| Crystal | Space group | Case | experiment | Functional | Remark | Surface energy [J/m²] |
|---|---|---|---|---|---|---|
| Pt5Rh2(100) surface | C2/m, No. 12 | 8.6 Å thick | - | vdW-DF3-opt2 | doubtful: it includes the strain energy of another functional's geometry | 2.55 |
| C40 VSi2 | P6222 | (11-20) surface, 9.8 Å film | - | GGA-PBEsol | - | 2.51 |
| Cu5Pd2Rh(100) surface | I4/mmm, No. 139 | 9.5 Å thick | - | LDA | doubtful: it includes the strain energy of another functional's geometry | 2.30 |
| MnP-type palladium monosilicide(110) surface | Pnma, No. 62 | 4.4 Å thick | - | HSE | doubtful: it includes the strain energy of another functional's geometry | 1.44 |
| V4MoIr5 | P4/mmm | (101) surface, 10.8 Å film | - | GGA-PBEsol | doubtful: the cells may differ in a second way, such as a distortion that only some of them made, so their differences needn't come from the stated change | 3.15 |
| CrTiHf2N4(100) surface | I-4m2, No. 119 | 10.9 Å thick | - | GGA-PBEsol | - | 1.41 |
| MnP-type platinum silicide(001) surface | - | 8.9 Å thick | - | r²SCAN | - | 1.60 |
| AgScSe2(010) surface | P212121, No. 19 | 9.8 Å thick | - | LDA | - | 0.63 |
| AgAu3Sr2(010) surface | Cm, No. 8 | 9.4 Å thick | - | HSE | doubtful: it includes the strain energy of another functional's geometry | 0.74 |
| Pd | Fm-3m | (311) surface, 3.5 Å film | Pd (fcc, Fm-3m): mean surface energy 2.1 J/m² | r²SCAN | - | 1.75 |
| RhRuZrHf(110) surface | F-43m, No. 216 | 4.6 Å thick | - | r²SCAN | - | 1.79 |
| CaSc2Pd2 | P4/mbm | (100) surface, 7.8 Å film | - | r²SCAN | - | 1.14 |